First-principles data

With PBEsol+D3(BJ), we obtain for Tl<sub>Sn</sub> in monoclinic Cs<sub>2</sub>SrSn<sub>2</sub>S<sub>4</sub> (cesium strontium tin sulfide) [C2/m] (1 in 6) a calculated max. energy gap near E<sub>F</sub> of 1.026 eV and a calculated occupied-unoccupied gap of 0.000 eV.
With r²SCAN, we obtain for a neutral Ag vacancy in AgC2N2H4S [P-1] (60-atom cell) a calculated max. energy gap near E<sub>F</sub> of 3.495 eV and a calculated occupied-unoccupied gap of 0.000 eV.
With PET-OMat-S+D3(BJ) (machine-learned potential), we obtain for triclinic SnGeSe<sub>4</sub> [P1] a volume of 31.5 A^3/atom.
With PBEsol+D3(BJ), we obtain for Ga<sub>Al</sub> (site 2 of 4) in orthorhombic InAl<sub>4</sub>PAs<sub>4</sub> [Imm2] (1 in 20) (remark: doubtful: it includes the strain energy of another functional's geometry) an energy of substitution of 0.21 eV.